First-principles data

Calculations on (001)-oriented polar orthorhombic Hf$_{0.5}$Zr$_{0.5}$O$_2$ (space group Pca2_1) between short-circuited (110)-oriented platinum electrodes (8 cation planes thick, ordered alloy, fcc Pt strained to fit the film, abrupt single-domain model, polarization counted from cubic fluorite, polarized from bottom to top, with one O moved from the film's outermost layer into the electrode at the top interface, one per 79 Å², neutral cell, planes counted from the interface that the polarization points away from) with r²SCAN+rVV10 (remark: not checked against measurements; the electrode is strained by up to 5.7%; an electrode reconstructed; the defect is spread over several sites) yield a shift of the local bands in cation layer 1 caused by the defect, measured from the Fermi energy of -0.04 eV, a shift of the local bands in cation layer 2 caused by the defect, measured from the Fermi energy of -0.07 eV, a shift of the local bands in cation layer 3 caused by the defect, measured from the Fermi energy of -0.10 eV, a shift of the local bands in cation layer 4 caused by the defect, measured from the Fermi energy of -0.13 eV, a shift of the local bands in cation layer 5 caused by the defect, measured from the Fermi energy of -0.16 eV and a shift of the local bands in cation layer 6 caused by the defect, measured from the Fermi energy of -0.21 eV.
Calculations on (0001)-oriented wurtzite AlN between short-circuited oxygen-terminated IrO$_2$(101) electrodes (8 cation planes thick, rutile IrO2 strained to fit the film, single domain, polarized from bottom to top, with one N moved from the film's outermost layer into the electrode at the bottom interface, one per 50 Å², neutral cell, planes counted from the interface that the polarization points away from) with r²SCAN+rVV10 (remark: not checked against measurements; an electrode reconstructed; the vacancy moved or changed its form; the defect is spread over several sites) yield a shift of the local bands in cation layer 1 caused by the defect, measured from the Fermi energy of 0.10 eV, a shift of the local bands in cation layer 2 caused by the defect, measured from the Fermi energy of 0.12 eV, a shift of the local bands in cation layer 3 caused by the defect, measured from the Fermi energy of 0.11 eV, a shift of the local bands in cation layer 4 caused by the defect, measured from the Fermi energy of 0.09 eV, a shift of the local bands in cation layer 5 caused by the defect, measured from the Fermi energy of 0.07 eV and a shift of the local bands in cation layer 6 caused by the defect, measured from the Fermi energy of 0.05 eV.
With r²SCAN+rVV10, we obtain for (111)-oriented polar orthorhombic HfO$_2$ (space group Pca2_1) between short-circuited (0001)-oriented ruthenium electrodes (6 cation planes thick, hcp Ru strained to fit the film, abrupt single-domain model, polarization counted from cubic fluorite, polarized from bottom to top, with one O vacancy in the outermost layer at the top interface, one per 45 Å², neutral cell, planes counted from the interface that the polarization points away from) (remark: not checked against measurements) a shift of the local bands in cation layer 1 caused by the defect, measured from the Fermi energy of 0.00 eV, a shift of the local bands in cation layer 2 caused by the defect, measured from the Fermi energy of 0.02 eV, a shift of the local bands in cation layer 3 caused by the defect, measured from the Fermi energy of 0.05 eV, a shift of the local bands in cation layer 4 caused by the defect, measured from the Fermi energy of 0.07 eV, a shift of the local bands in cation layer 5 caused by the defect, measured from the Fermi energy of 0.03 eV and a shift of the local bands in cation layer 6 caused by the defect, measured from the Fermi energy of 0.12 eV.
Calculations on (001)-oriented polar orthorhombic Hf$_{0.5}$Zr$_{0.5}$O$_2$ (space group Pca2_1) between short-circuited (110)-oriented molybdenum electrodes (8 cation planes thick, ordered alloy, bcc Mo strained to fit the film, abrupt single-domain model, polarization counted from cubic fluorite, polarized from bottom to top, with one O vacancy between cation planes 1 and 2 from the bottom, on a site that is threefold in the bulk, one per 79 Å², neutral cell, planes counted from the interface that the polarization points away from) with r²SCAN+rVV10 (remark: not checked against measurements) yield a shift of the local bands in cation layer 1 caused by the defect, measured from the Fermi energy of -0.13 eV, a shift of the local bands in cation layer 2 caused by the defect, measured from the Fermi energy of -0.29 eV, a shift of the local bands in cation layer 3 caused by the defect, measured from the Fermi energy of -0.23 eV, a shift of the local bands in cation layer 4 caused by the defect, measured from the Fermi energy of -0.16 eV, a shift of the local bands in cation layer 5 caused by the defect, measured from the Fermi energy of -0.12 eV and a shift of the local bands in cation layer 6 caused by the defect, measured from the Fermi energy of -0.08 eV.
With r²SCAN+rVV10, we obtain for a short-circuited TiN(111)/Hf$_{0.5}$Zr$_{0.5}$O$_2$(001)/TiN(111) capacitor with a polar Pca2_1 film and Ti-terminated electrodes (8 cation planes thick, ordered alloy, rock-salt TiN strained to fit the film, abrupt single-domain model, polarization counted from cubic fluorite, polarized from bottom to top, with one O vacancy between cation planes 1 and 2 from the bottom, on a site that is fourfold in the bulk, one per 79 Å², neutral cell, planes counted from the interface that the polarization points away from) (remark: not checked against measurements; the film became distorted at an interface) a shift of the local bands in cation layer 1 caused by the defect, measured from the Fermi energy of 0.08 eV, a shift of the local bands in cation layer 2 caused by the defect, measured from the Fermi energy of 0.06 eV, a shift of the local bands in cation layer 3 caused by the defect, measured from the Fermi energy of 0.01 eV, a shift of the local bands in cation layer 4 caused by the defect, measured from the Fermi energy of 0.00 eV, a shift of the local bands in cation layer 5 caused by the defect, measured from the Fermi energy of 0.00 eV and a shift of the local bands in cation layer 6 caused by the defect, measured from the Fermi energy of -0.01 eV.
Calculations on a short-circuited MoSi$_2$(001)/Hf$_{0.5}$Zr$_{0.5}$O$_2$(001)/MoSi$_2$(001) capacitor with a ferroelectric Pca2_1 film and Si-terminated electrodes (8 cation planes thick, ordered alloy, tetragonal MoSi2 strained to fit the film, abrupt single-domain model, polarization counted from cubic fluorite, polarized from bottom to top, with one O vacancy in the outermost layer at the bottom interface, one per 53 Å², neutral cell, planes counted from the interface that the polarization points away from) with r²SCAN+rVV10 (remark: not checked against measurements) yield a shift of the local bands in cation layer 1 caused by the defect, measured from the Fermi energy of -0.13 eV, a shift of the local bands in cation layer 2 caused by the defect, measured from the Fermi energy of -0.15 eV, a shift of the local bands in cation layer 3 caused by the defect, measured from the Fermi energy of -0.13 eV, a shift of the local bands in cation layer 4 caused by the defect, measured from the Fermi energy of -0.11 eV, a shift of the local bands in cation layer 5 caused by the defect, measured from the Fermi energy of -0.08 eV and a shift of the local bands in cation layer 6 caused by the defect, measured from the Fermi energy of -0.05 eV.
With r²SCAN+rVV10, we obtain for a shorted capacitor of polar (Pca21) Hf0.5Zr0.5O2 (001) between Ir(110) electrodes (8 cation planes thick, ordered alloy, fcc Ir strained to fit the film, abrupt single-domain model, polarization counted from cubic fluorite, polarized from bottom to top, with one O moved from the film's outermost layer into the electrode at the bottom interface, one per 79 Å², neutral cell, planes counted from the interface that the polarization points away from) (remark: not checked against measurements) a shift of the local bands in cation layer 1 caused by the defect, measured from the Fermi energy of 0.00 eV, a shift of the local bands in cation layer 2 caused by the defect, measured from the Fermi energy of -0.06 eV, a shift of the local bands in cation layer 3 caused by the defect, measured from the Fermi energy of -0.05 eV, a shift of the local bands in cation layer 4 caused by the defect, measured from the Fermi energy of -0.04 eV, a shift of the local bands in cation layer 5 caused by the defect, measured from the Fermi energy of -0.03 eV and a shift of the local bands in cation layer 6 caused by the defect, measured from the Fermi energy of -0.02 eV.
Calculations on a wurtzite-type AlN(0001) layer contacted on both sides by grounded MoSi$_2$(110) electrodes (8 cation planes thick, tetragonal MoSi2 strained to fit the film, abrupt single-domain model, polarized from bottom to top, with one N moved from the film's outermost layer into the electrode at the top interface, one per 75 Å², neutral cell, planes counted from the interface that the polarization points away from) with r²SCAN+rVV10 (remark: not checked against measurements; an electrode reconstructed) yield a shift of the local bands in cation layer 1 caused by the defect, measured from the Fermi energy of -0.07 eV, a shift of the local bands in cation layer 2 caused by the defect, measured from the Fermi energy of -0.16 eV, a shift of the local bands in cation layer 3 caused by the defect, measured from the Fermi energy of -0.26 eV, a shift of the local bands in cation layer 4 caused by the defect, measured from the Fermi energy of -0.36 eV, a shift of the local bands in cation layer 5 caused by the defect, measured from the Fermi energy of -0.45 eV and a shift of the local bands in cation layer 6 caused by the defect, measured from the Fermi energy of -0.50 eV.
With r²SCAN+rVV10, we obtain for (111)-oriented polar orthorhombic Hf$_{0.5}$Zr$_{0.5}$O$_2$ (space group Pca2_1) between short-circuited (0001)-oriented ruthenium electrodes (6 cation planes thick, ordered alloy, hcp Ru strained to fit the film, abrupt single-domain model, polarization counted from cubic fluorite, polarized from bottom to top, with one added O atom in the top electrode, one per 45 Å², neutral cell, planes counted from the interface that the polarization points away from) (remark: not checked against measurements) a shift of the local bands in cation layer 1 caused by the defect, measured from the Fermi energy of 0.00 eV, a shift of the local bands in cation layer 2 caused by the defect, measured from the Fermi energy of -0.02 eV, a shift of the local bands in cation layer 3 caused by the defect, measured from the Fermi energy of -0.04 eV, a shift of the local bands in cation layer 4 caused by the defect, measured from the Fermi energy of -0.06 eV, a shift of the local bands in cation layer 5 caused by the defect, measured from the Fermi energy of -0.06 eV and a shift of the local bands in cation layer 6 caused by the defect, measured from the Fermi energy of -0.06 eV.
With r²SCAN+rVV10, we obtain for polar o-phase (Pca21) Hf$_{0.5}$Zr$_{0.5}$O$_2$(001) with IrAl(110) top and bottom contacts shorted together (8 cation planes thick, ordered alloy, CsCl-type IrAl strained to fit the film, abrupt single-domain model, polarization counted from cubic fluorite, polarized from bottom to top, with one O vacancy in the outermost layer at the bottom interface, one per 79 Å², neutral cell, planes counted from the interface that the polarization points away from) (remark: not checked against measurements) a shift of the local bands in cation layer 1 caused by the defect, measured from the Fermi energy of -0.02 eV, a shift of the local bands in cation layer 2 caused by the defect, measured from the Fermi energy of -0.06 eV, a shift of the local bands in cation layer 3 caused by the defect, measured from the Fermi energy of -0.01 eV, a shift of the local bands in cation layer 4 caused by the defect, measured from the Fermi energy of 0.00 eV, a shift of the local bands in cation layer 5 caused by the defect, measured from the Fermi energy of 0.00 eV and a shift of the local bands in cation layer 6 caused by the defect, measured from the Fermi energy of 0.00 eV.
With r²SCAN+rVV10, we obtain for a shorted capacitor of wurtzite Al0.67Sc0.33N (0001) between Si-ended CoSi2(111) electrodes (8 cation planes thick, ordered alloy with zigzag chains of the rarer cation, fluorite-type CoSi2 strained to fit the film, abrupt single-domain model, polarized from bottom to top, with one N moved from the film's outermost layer into the electrode at the top interface, one per 83 Å², neutral cell, planes counted from the interface that the polarization points away from) (remark: not checked against measurements; an electrode reconstructed) a shift of the local bands in cation layer 1 caused by the defect, measured from the Fermi energy of -0.07 eV, a shift of the local bands in cation layer 2 caused by the defect, measured from the Fermi energy of -0.08 eV, a shift of the local bands in cation layer 3 caused by the defect, measured from the Fermi energy of -0.08 eV, a shift of the local bands in cation layer 4 caused by the defect, measured from the Fermi energy of -0.10 eV, a shift of the local bands in cation layer 5 caused by the defect, measured from the Fermi energy of -0.12 eV and a shift of the local bands in cation layer 6 caused by the defect, measured from the Fermi energy of -0.12 eV.